Simulation summary

1. copper (Cu) [Fm-3m, cubic], periodically ordered alloy containing 1 Sc_Cu per 16 Cu lattice sites, Cu15Sc, no net charge, symmetry Im-3m, stretched along [110], other stresses zero: RPBE (remark: not checked against measurements; earlier instabilities weren't tested) ideal tensile strength (first peak of the true stress) 3.36 GPa, engineering tensile strain at the peak stress 6.2 %, change in the ideal tensile strength from the pure host's -24.1 %
2. alpha-aluminum oxide, Cu at an interstitial site (Cu_i), N↑ − N↓ equivalent to 1 μB at q = 0 and 0 μB at q = -1, higher-lying local minimum at q = -1: DD-r²SCAN (remark: one charge is never the lowest (negative U); such values missed their lab check) relaxation energy (charge 0, from the geometry of charge -1) 1.80 eV, relaxation energy (charge -1, from the geometry of charge 0) 1.52 eV
3. clean Ni(111), ordered monolayer of the carboxylic acid C13H23F3O2 (R-COOH → RCOO* + ½ H2, R = 12,12,12-trifluorododecyl): optB88-vdW on rev-vdW-DF2 geometries (remark: not checked against measurements; a small difference, which magnifies errors) reaction energy per added molecule (on going from 3.21 to 3.85 per nm², negative if favourable) -2.4 eV, reaction energy per added molecule (on going from 3.85 to 4.81 per nm², negative if favourable) -2.4 eV
4. amorphous indium-zinc oxide (2:1 In:Zn), O atom (bonded to 3 In; 2.80 Å from the defect) at an O vacancy holding one H (charge +1; as H on metal; the missing O was bonded to 2 In and 2 Zn; nearest metals Zn at 2.2 Å, Zn at 2.3 Å, In at 2.3 Å, In at 2.6 Å and In at 3.0 Å): DFT (r2SCAN) (remark: such values missed their lab check; a learned potential made the glass) quadrupole coupling C_Q of ¹⁷O 5.57 MHz, field-gradient asymmetry η 0.17
5. the reaction Ni(cyclo[CCHCHCHCH])(NO)* → Ni(NO)* + cyclo[CCHCHCHCH]* on Al-terminated NiAl(100): optB88-vdW//rev-vdW-DF2 (remark: the same calculation in rev-vdW-DF2 missed its lab check; an adsorbate's ring lies on the surface, and has nearly left its metal; a lower path, on which other bonds change too, may exist) activation barrier from the adsorbed reactant 0.79 eV
6. Sr-doped antipolar orthorhombic Pbca Hf0.5Zr0.5O2 with 6.25% Sr on the cation sites and 3.12% charge-compensating O vacancies on the O sites, film constrained in plane to the (001) net of the polar phase, biaxially strained by -2%, own lowest-energy orientation, alloy modeled by one Hf15Zr15Sr2O62 SQS: DFT (LDA) (remark: not checked against measurements) energy relative to the polar Pca21 film -51.0 meV per formula unit
7. (100) surface of HfF4 with one extra HfF4 unit, reaction Hf(OCH3)3* + F* → HfF(OCH3)3(g) at the added Hf atom (originally bonded to 6 F), periodic surface cell, 1.52 nm² in area: HSE06-D3(BJ)//r²SCAN+rVV10 (remark: not checked against measurements) desorption energy of the etch product 2.71 eV
8. β-ZrF4 (100) facet, ligand transfer F* + SiCl(CH3)3 → Cl* + SiF(CH3)3, which hands Cl to a top Zr atom (originally bonded to 6 F), periodic surface cell, 1.54 nm² in area: RPBE//r²SCAN+rVV10 (remark: r2SCAN+rVV10 missed its lab check on barriers; a lower path may exist; a more strongly bound state lies off this path) overall barrier (largest rise from any state to a later one, desorption included) 1.18 eV
9. N3≡Si• dangling bond near the Si3N4/GaN(1-100) interface, within non-crystalline Si3N4, 5.0 Å from interface no. 2: TASK (remark: one site in one model; one charge is only metastable; the same calculation in HSE06 missed its lab check) transition level above valence band of GaN (+1/0) 3.21 eV, transition level above valence band of GaN (+1/-1) 3.37 eV, transition level above valence band of GaN (0/-1) 3.53 eV
10. 2H-WSe2 [P63/mmc], N on Se's site next to a vacancy of Se, 2H polytype, at the measured lattice, charge 0, C1 but nearly C3v symmetry, local vibrational mode: the highest of 3, mainly a stretch of W-N: DFT (r2SCAN) share of the mode's kinetic energy (on the defect's N) 0.96, share of the mode's kinetic energy (on a W 1.94 Å from the defect's N) 0.03, angle of the motion from the c axis (for the defect's N) 87 degrees
11. tantalum mononitride (TaN) [P-6m2, hexagonal], self-supporting film (orientation (0001), thickness 0.72 nm), 5 atomic layers, both faces Ta-terminated, with 6.7 F atoms/nm² adsorbed in an ordered layer on the top face, in a competing nonmagnetic state: DFT (r2SCAN) (remark: functionals differ widely on its moments; not relaxed again in its lowest spin state; the magnetic state may be spurious) relative energy per 11-atom cell (above its spin state with moments of up to 0.17 μB that sum to 0.36 μB) 0.006 eV
12. 4H-silicon carbide, P–O complex (P_C–O_i), 4H polytype, charge 0, spin 1/2, on the quasi-cubic site of C, about C1 symmetry, nucleus: Si with 1 O at 1.62 Å and 3 C at 1.85 to 1.89 Å, with the most spin: DD-PBE0 on HSE06 geometries (remark: this charge is never the stable one; probably depends on the cell's size; sensitive to the k-mesh) net spin on the atom (in its Voronoi cell) 0.143 electrons
13. HfZrO4 [Pc], Mg on Hf's site next to Y on Hf's site, polar orthorhombic phase, Hf and Zr in alternate (001) planes, charge 0, spin 1/2, about C1 symmetry, nucleus: Y with 7 O at 2.14 to 3.00 Å, part of the defect, 4.48 Å from the atom with the most spin: PBEsol on HSE06 geometries (remark: a lower, rearranged state exists) net spin on the atom (in its Voronoi cell) 0.001 electrons
14. nickel monosilicide (NiSi) [Pnma, orthorhombic], H-O pair, with H interstitial and O substituting off-center for Ni,, MnP-type, 96 sites, 2.68 Å separation, no host atom shared as a neighbour, H surrounded by 3 Ni and 1 Si, O by 3 Si: PBEsol on rescaled r²SCAN geometries (remark: not checked against measurements; may include binding to the vacancy beside O) binding energy (positive if they attract) 0.031 eV
15. dissociation step *RhCl(CO)2 → *RhCl(CO) + *CO on Cl/Rh(211) with 5.6 Cl atoms per nm² already on the surface, slab area 1.07 × 10⁻¹⁴ cm² per cell: rev-vdW-DF2 (remark: this method missed its lab check on clean surfaces' barriers; the layer rearranges into a higher form than its reference, and a lower one may exist; any barrier to entering the layer is left out) energy of the transition state relative to the gas-phase reactant -2.76 eV
16. the product complex of the gas-phase ligand exchange BH(CH3)2 + AlH3 → BH2CH3 + AlH2(CH3), singlet: ωB97X-D3(BJ) Al-C distance (bond that the reaction forms) 1.94 Å, Al-C Mayer bond order (bond that the reaction forms) 1.12